Calculations on greenockite (CdS) (-1.2% uniaxial strain along [0001]) with Stillinger-Weber (force field) yield an E_strain of 1.248 meV atom⁻¹ and a uniaxial normal stress (compression negative) of -1.341 GPa.
With SevenNet-l3i5 (machine-learned potential), we obtain for RuCoAl2 (P4/mmm) (-0.8% biaxial strain in the (001) plane) an E_strain of 1.630 meV atom⁻¹ and an average in-plane stress (tensile positive) of -2.591 GPa.
With vdW-DF, we obtain for NaMnO2 (P-1, No. 2) (-0.5% uniaxial strain along [001]) (remark: doubtful: it includes the strain energy of another functional's geometry) an E_strain of 0.546 meV atom⁻¹.
Calculations on InGaO3 (R-3, No. 148) (+0.5% uniaxial strain along [1-100]) with DFT (PBEsol) yield an E_strain of 0.165 meV atom⁻¹ and a uniaxial normal stress (compression negative) of 1.014 GPa.
Calculations on CaCu2O2 (I41/amd) (-1.6% uniaxial strain along [110]) with DFT (PBE) yield an E_strain of 1.057 meV atom⁻¹.
Calculations on GaAlN2 (P3m1, No. 156) (+2% biaxial strain in the (0001) plane, other dimensions held) with DFT (PBE) yield an E_strain of 12.24 meV atom⁻¹ and an average in-plane stress (tensile positive) of 8.547 GPa.
Calculations on K2NaCl3 (P-3m1) (+1.2% biaxial strain in the (0001) plane) with SevenNet-l3i5 (machine-learned potential) yield an E_strain of 0.749 meV atom⁻¹ and an average in-plane stress (tensile positive) of 0.340 GPa.
With SevenNet-l3i5 (machine-learned potential), we obtain for C15 NbCr2 (Fd-3m, No. 227) (+1% biaxial strain in the (001) plane) an E_strain of 1.963 meV atom⁻¹ and an average in-plane stress (tensile positive) of 2.224 GPa.
With PBE+D3(BJ), we obtain for rock-salt NaBr (+2.4% biaxial strain in the (001) plane) an E_strain of 4.726 meV atom⁻¹ and an average in-plane stress (tensile positive) of 1.171 GPa.
With PBE+D3(BJ), we obtain for cuprite (Cu2O) (-1.5% uniaxial strain along [001]) an E_strain of 0.187 meV atom⁻¹ and a uniaxial normal stress (compression negative) of -0.278 GPa.
Calculations on In4Ga2P3As3 (Cm, No. 8) (-3% biaxial strain in the (001) plane) with PET-OMat-S+D3(BJ) (machine-learned potential) yield an E_strain of 18.02 meV atom⁻¹ and an average in-plane stress (tensile positive) of -3.890 GPa.
With PET-OMat-S (machine-learned potential), we obtain for InFeO3 (P6_3/mmc, No. 194) (-1% biaxial strain in the (0001) plane) an E_strain of 2.573 meV atom⁻¹ and an average in-plane stress (tensile positive) of -3.414 GPa.